Computed values

formula & space group & observed & method & r2SCAN Eg w/o SOC [eV] \\
\hline
triclinic C17H14CuN3S & P-1 & - & r²SCAN & 1.18 \\
suolunite (Ca2Si2O5(OH)2·H2O) & Fdd2 & - & r²SCAN & 5.97 \\
Ba6Y2Ti4O17 & P63/mmc & - & r²SCAN & 3.22 \\
monoclinic K2TlLaO4 & P2/m & - & r²SCAN & 1.46 \\
BaZn(SO4)2 & P-3 & - & r²SCAN & 6.07 \\
C16H12BrN3S & P-1 & - & r²SCAN & 1.06 \\
monoclinic RbInS2 & C2/c & - & r²SCAN & 2.74 \\
rhombohedral ScIn(BO3)2 & R-3 & - & r²SCAN & 4.83 \\
Mg2NiH4 & C2/c & band gap 1.68 eV (low-temperature monoclinic, powder, resistivity and reflection) & r²SCAN & 1.91 \\
rhombohedral BaSc2O(BO3)2 & R32 & - & r²SCAN & 4.64 \\
triclinic TeSe3O & P1 & - & r²SCAN & 1.37 \\
Mg3MoH6 & R-3 & - & r²SCAN & 1.39 \\
trigonal FrRb2At3 & P-3m1 & - & r²SCAN & 3.52 \\
orthorhombic CsNaSnF6 & Pbcn & - & r²SCAN & 6.42 \\
trigonal SrYInBr6 & P-31c & - & r²SCAN & 3.22 \\
rhombohedral HfS2 & R-3m & HfS2 (P-3m1): band gap 1.9 eV & r²SCAN & 1.31 \\